| crystal | space group | case | method | remark | result |
|---|---|---|---|---|---|
| MgZrO<sub>3</sub> (magnesium zirconium trioxide) | R3c | - | LDA | - | volume 11.1 Å³ per atom |
| Xe (xenon) | P6<sub>3</sub>/mmc | at 3 GPa | r2SCAN+D3(BJ) | without LO-TO splitting | highest zone-center phonon frequency 89 cm⁻¹ |
| Ti<sub>2</sub>AlN | R-3m | - | PBEsol | - | resistivity times mean free path, ρλ (in the basal plane) 16.43 10⁻¹⁶ Ω m²; resistivity times mean free path, ρλ (along c) 14.25 10⁻¹⁶ Ω m²; energy relative to the P63/mmc structure 63.18 meV/atom |
| Ga<sub>5</sub>N<sub>2</sub>As<sub>3</sub> | R3m | at 9 GPa | HSE06 | - | calculated band gap 0.00 eV |